formula & space group & method & remark & SiC–GeC mixing energy (P63mc endmembers as reference) [meV atom⁻¹] \\
\hline
Si3GeC4 & Cm, no. 8 & BEEF-vdW & doubtful: it includes the strain energy of another functional's geometry & 13.02 \\
SiGe3C4 & Cm, no. 8 & r2SCAN & - & 9.082 \\